Computed values

crystal, symmetry, case, theory, remark, result, observed
MgLiKTe2, "I-4m2, no. 119", -, DFT (r2SCAN), -, bulk modulus B 20 GPa, -
MoSrBa2O6, "P21/c, no. 14", -, hybrid DFT (HSE06), -, computed E_gap 3.6 eV, -
alpha-Si3N4, P31c, interstitial S, DFT (r2SCAN), -, S binding energy (one added atom) -3.67 eV; ΔV_rel(S_i) 6.9 Å³; ΔM_tot of the cell on adding one S atom 0.00 μ_B, -
orthorhombic ZrCaO3, -, -, DFT (r2SCAN), -, density ρ 4.62 g/cm³; cohesive energy 6.85 eV per atom, "density 4.621 g/cm³ (perovskite type, X-ray cell volume)"
HgLi8, "I4/mmm, no. 139", (110) surface plane, DFT (r2SCAN), -, surface energy γ 0.5 J m⁻², -
SnCd2O4, "Pbam, no. 55", -, r²SCAN+rVV10, -, electron band mass 0.19 mₑ, "SnCd2O4 (phase not stated): electron mass 0.22 m_e (film, 2.8e+20 carriers per cm³, degenerate n-type, varies with carrier density)"
Cd3Mg12PbTe16, "I-43m, no. 217", (321) surface plane, DFT (r2SCAN), may be polar, surface energy γ 0.5 J m⁻², -
W2Ta, "Fmmm, no. 69", -, DFT (r2SCAN), -, magnetization M 0.0 μB/atom, -
TiAl48Ge11O96, "C2/m, no. 12", -, DFT (r2SCAN), -, magnetization M 0.0 μB/atom, -
CaSe2O5, Pbca, (011) surface, DFT (r2SCAN), -, surface energy γ 0.5 J m⁻², -
MnNiBi, F-43m, -, DFT (r2SCAN), -, shear modulus of elasticity 44 GPa; tensile modulus 115 GPa, -
MnK2O4, "Pnma, no. 62", (102) surface plane, DFT (r2SCAN), -, surface energy γ 0.3 J m⁻², -